DFT results

HSE06 gives a regular C-C bond with added Cl near the interface of SiO2 on the polar faces of 4H-SiC (model 4) (1.1 Å from the SiO2/4H-SiC(0001) Si-face interface (interface 1), on the 4H-SiC side) (remark: one site in one model; a metastable level; the passivant doesn't stay bonded at the defect; the defect moves or rebonds away from this site; its depth differs with its charge; this method missed its lab check) an ε(0/-1) − E_VBM, 4H-SiC of 1.27 eV.

HSE06 gives a Si vacancy near the interface of Al2O3 on 4H-SiC(0001) (5.9 Å into the 4H-SiC from interface 1, the Si face, (0001), of 4H-SiC against Al2O3, at a site bonded to 4 C) (remark: one site in one model; this method missed its lab check) an ε(-1/-2) − E_VBM, 4H-SiC of 2.40 eV, an E_CBM − ε(-1/-2) in 4H-SiC of 0.73 eV, a (-1/-2) charge transition level above the VBM of amorphous Al2O3 of 3.90 eV, a thermodynamic transition level (-1/-2), energy below the conduction band minimum of amorphous Al2O3 of 1.54 eV, an ε(-2/-3) − E_VBM, 4H-SiC of 2.69 eV and an E_CBM − ε(-2/-3) in 4H-SiC of 0.45 eV.